DFT results

At the PBEsol level, CaPbSn2Te4 in Imma (Imma order with 46% unlike pairs) shows a relative energy E_rel (reference: P2/m ordering) of 0.025 meV atom⁻¹.
According to SOGGA, LiNaBi2Te4 in Cmmm (remark: doubtful: it includes the strain energy of another functional's geometry) has a relative energy E_rel (reference: P2/m ordering) of 81.18 meV atom⁻¹.
According to rVV10, InSbSe4 in P2/c (remark: doubtful: the cells may differ in a second way, such as a distortion that only some of them made, so their differences needn't come from the stated change) has a relative energy E_rel (reference: P2/m ordering) of -11.99 meV atom⁻¹.
At the PET-OMat-S (machine-learned potential) level, PbSn2HgSe4 in Cmmm shows a relative energy E_rel (reference: P2/m ordering) of 1.397 meV atom⁻¹.
At the r2SCAN level, PbCdSn2Se4 in P-1 shows a relative energy E_rel (reference: P2/m ordering) of -7.548 meV atom⁻¹.
At the PET-OMAD-S (machine-learned potential) level, MgCdScN in P21/m (Pm order with 56% unlike pairs) shows a relative energy E_rel (reference: P2/m ordering) of 11.84 meV atom⁻¹.
At the MACE-MPA-0+D3(BJ) (machine-learned potential) level, Ga2SeS in R3m (R3m order with 50% unlike pairs) shows a relative energy E_rel (reference: P2/m ordering) of -0.310 meV atom⁻¹.
According to LDA, LiYI4 in C2/m (remark: doubtful: it includes the strain energy of another functional's geometry) has a relative energy E_rel (reference: P2/m ordering) of 43.04 meV atom⁻¹.